{"formula": "Ag₁₀Cu₂SbSn₃", "sg": "Pm", "case": "neutral antimony-on-tin antisite defect (Sb_Sn) (site 3 of 3), 32-atom supercell, referenced to the pure elements", "xc": "revPBE", "remark": "doubtful: it includes the strain energy of another functional's geometry", "E_f [eV]": 0.21}
{"formula": "PtCrSb2", "sg": "P-3m1", "case": "(10-10) surface, 7.1 Å film", "xc": "DFT-PBE", "total magnetic moment per atom [μ_B/atom]": 0.82}
{"formula": "Bi₂Br₃I₃", "sg": "Cm", "xc": "MACE-MPA-0+D3(BJ) (machine-learned potential)", "heat of formation [eV/atom]": -0.94}
{"formula": "NbS₄Sb", "sg": "P3m1", "case": "zirconium dopant on a niobium site (Zr_Nb), 1/4 substitution", "xc": "DFT (LDA)", "D(E) averaged from about 0.4 eV below to about 0.4 eV above EF [states/eV per atom]": 0.520}
{"formula": "nickel(II) oxide", "sg": "R-3m", "case": "antimony dopant on a nickel site (Sb_Ni), 1/14 substitution", "xc": "DFT-PBEsol", "remark": "doubtful: the moment doesn't fit the electron count, so bands are partly filled on this k-mesh", "cell spin magnetic moment [μ_B]": 1.433, "largest local spin magnetic moment μ_spin [μ_B]": 1.290}
{"formula": "MgZnSe2", "sg": "R3m", "case": "(11-20) surface, 8.2 Å film", "xc": "DFT-PBEsol", "valence band maximum below the vacuum level [eV]": 5.98}
{"formula": "niobium oxide diiodide", "sg": "C2", "xc": "r2SCAN+rVV10", "heat of formation [eV/atom]": -1.67}
{"formula": "tetragonal double perovskite GaO₆SbSr₂", "case": "(1 0 0) surface, slab thickness = 11.0 Å", "xc": "DFT-r2SCAN", "valence band maximum below the vacuum level [eV]": 6.25}